Simulation summary

Formula, Case, Functional, Remark, Energy relative to AbA BcB stacking at 2 V/nm [meV per unit cell]
midpoint geometry between the AbA-BcB and AbA-CaC stacking orders of R-type bilayer WSe2, "sites lettered from the bottom, anions in capitals, in an applied vertical field D/ε0, positive upward, atoms held fixed", r²SCAN+rVV10, not checked against measurements, 13.84
MoS2 monolayer covered by a parallel-oriented WS2 monolayer in AbA CaC registry, "sites lettered from the bottom, anions in capitals, strained to a common lattice, in an applied vertical field D/ε0, positive upward, atoms held fixed", r²SCAN+rVV10, not checked against measurements, -1.94
midpoint geometry between the AbA-BcB and AbA-CaC stacking orders of R-type bilayer MoSe2, "sites lettered from the bottom, anions in capitals, in an applied vertical field D/ε0, positive upward, atoms held fixed", rev-vdW-DF2, not checked against measurements, 16.80